When BiSb3Se2Te4 in Cm, No. 8 is calculated with PET-MAD-S 1.6+D3(BJ) (machine-learned potential), the volume is 31.4 Å³ per atom.
We ran PET-MAD-S 1.6+D3(BJ) (machine-learned potential) on the (11-20) surface plane of InGaPAs in P3m1, No. 156 (thickness t = 8.1 Å) and found that its surface energy is 0.63 J/m².
We ran PBE+D3 on the (110) surface of stishovite (SiO2) in P42/mnm (8.9 Å film) (remark: doubtful: it includes the strain energy of another functional's geometry) and found that its surface energy is 1.76 J/m². Measurements on SiO2 (amorphous) find a mean surface energy of 0.259 J/m² (296 K, surface in air, HF solution calorimetry).
When the (010) surface plane of PdNiGeSi in Pmc21, No. 26 (thickness t = 17.7 Å) is calculated with RPBE, the density of states within about 0.2 eV of the Fermi level is 0.369 states/eV per atom.
We ran HSE06@PBE on the (110) surface plane of α-zinc dichloride (thickness t = 9.7 Å) and found that its electron affinity is 3.47 eV.
We ran PBEsol on Na3LiGa4S8 in P-4, No. 81 (remark: doubtful: the cell and its end members may not have kept one structure) and found that its energy of mixing from NaGaS2 and LiGaS2 in the I-42d structure is 14.39 meV/atom.
We ran PET-OMat-S (machine-learned potential) on Li8Na4HgPb3 in Pm-3m and found that its formation energy is -0.26 eV per atom.
When a two-dimensional structure of W2Mo2S5Te3 in Cm, No. 8 (1 layer thick) is calculated with PBE+D3(BJ) (remark: doubtful), the electron affinity is 3.44 eV.